| Crystal | Symmetry | Case | Method | Remark | Result |
|---|---|---|---|---|---|
| Hf<sub>3</sub>Nb<sub>6</sub>Al<sub>5</sub>Hg | Amm2 | middle pair | HSEsol | doubtful: it includes the strain energy of another functional's geometry | interaction energy of the pair (negative for attraction) -0.241 eV |
| CoPt3 | Pm-3m | Pd substituting for Co, 1 in 8 | r2SCAN+rVV10 | doubtful | net spin moment of the cell 22.66 μB |
| Sc2PdSi2 | P4/mbm | (100) surface, 12.6 Å film | r2SCAN+D3(BJ) | - | surface energy 1.98 J/m2 |
| Ru<sub>2</sub>PtNiAl<sub>4</sub> | P4/mmm | (110) surface, 4.3 Å film | HSE12 | - | work function 4.98 eV |
| Sc<sub>4</sub>TeSe<sub>5</sub> | C2 | - | B1WC | - | calculated band gap 1.77 eV |
| MnPtF<sub>6</sub> | R-3 | - | DFT-HSE06 | not the ground state | calculated band gap 2.71 eV |
| Ga3AlN2P2 | R3m | (11-20) surface, 3.5 Å film | DFT (LDA) | - | ionization energy 5.94 eV |
| NaScS2 | R-3m | (11-20) surface, 7.4 Å film | DFT-HSE06 | - | ionization energy 5.84 eV |
| Ti<sub>2</sub>SiAs<sub>3</sub> | P-4m2 | - | r2SCAN-L | - | density of states within about 0.4 eV of the Fermi level 0.337 states/eV per atom |
| Nb<sub>3</sub>Se<sub>5</sub> | P1 | - | rev-vdW-DF2 | - | calculated gap between filled and empty levels 0.000 eV |
| LiMgBN<sub>2</sub> | I-4m2 | (100) surface, 7.6 Å film | DFT-HSE06 | - | calculated smallest direct gap 3.634 eV |
| PtTeSe<sub>2</sub>S<sub>2</sub> | P1 | - | r2SCAN+D3(BJ) | - | volume 23.2 Å³/atom |